| crystal | symmetry | case | method | result |
|---|---|---|---|---|
| Ta4CoSi | #97 | uniaxially strained by -0.8% along [110] | DFT (r2SCAN) | softest optical mode frequency at q = 0 (negative if unstable) 91.93 cm^-1 |
| YZnNiSn2 | #119 | - | SevenNet-0 (machine-learned potential) | mean atomic volume 20.9 A^3/atom |
| BeZn2S3 | #44 | external pressure of 6 GPa | DD-PBE0 | calculated minimum direct energy gap 4.515 eV |
| RuPdZnGa | #47 | - | DFT (r2SCAN) | mean atomic volume 13.7 A^3/atom |